## KYPo2 (space group R-3m)
r2SCAN+rVV10 results
m_h* (ab plane): 0.32 m₀
hole eff. mass (c direction): 1.9 m₀

## K2Ga2As2O7 (space group P-3m1)
r2SCAN meta-GGA results
m_h* (ab plane): 11 m₀
hole eff. mass (c direction): 2.0 m₀

## Tl2HAsO4 (space group P1)
r2SCAN meta-GGA results
m_h* at 7° from [101]: 0.48 m₀
hole effective mass at 27° from the b axis: 1.1 m₀
m_h* (28° from a*): 4.1 m₀

## CsK2CaBr5 (space group Immm)
r2SCAN+rVV10 results
m_h* along b: 0.68 m₀
hole eff. mass (c direction): 22 m₀

## CsNiPdF6 (space group C2)
r2SCAN+U results
a-axis hole effective mass: 7.4 m₀

## CsVO(SO4)2 (space group P2_1/c)
r2SCAN meta-GGA results
m_h* along b: 34 m₀

## AcCuAsH (space group P3m1)
r2SCAN meta-GGA results
m_h* (ab plane): 0.20 m₀
hole eff. mass (c direction): 0.95 m₀

## C6H8CoO4 (space group C2/c)
r2SCAN+rVV10 results
hole eff. mass (c direction): 1.9 m₀

## Li2Zr(PO4)2 (space group P-3)
r2SCAN meta-GGA results
m_h* (ab plane): 7.6 m₀
hole eff. mass (c direction): 5.0 m₀

## BaAcAlS4 (space group P2_1/m)
r2SCAN+rVV10 results
m_h* along b: 0.26 m₀
hole effective mass at 4° from the a axis: 3.4 m₀
m_h at 4° to the (001) plane normal: 12 m₀

## Pb4As2S6ICl (space group Pmn21)
r2SCAN+rVV10 results
m_h* along b: 0.41 m₀
hole eff. mass (c direction): 0.52 m₀
a-axis hole effective mass: 3.5 m₀

## K2ThSnS4 (space group P2/m)
r2SCAN+rVV10 results
hole effective mass at 6° from the a axis: 0.31 m₀
m_h* along b: 1.3 m₀
m_h at 6° to the (001) plane normal: 3.2 m₀